Simulation summary

formula & space group & functional & result \\
\hline
Ti$_{2}$W$_{2}$CoAl$_{7}$ & Imm2, No. 44 & r²SCAN & density 6.695 g/cm³; mean NN distance 2.672 Å; lattice parameter along the a axis 3.865 Å; cell length b 3.937 Å; c lattice constant 23.18 Å; mean bond length between the W site and its 12 nearest neighbours 2.776 Å \\
C$_{7}$H$_{5}$AtO$_{2}$ & P2$_{1}$, No. 4 & PET-MAD-S 1.6+D3(BJ) (machine-learned potential) & bulk modulus B 11 GPa \\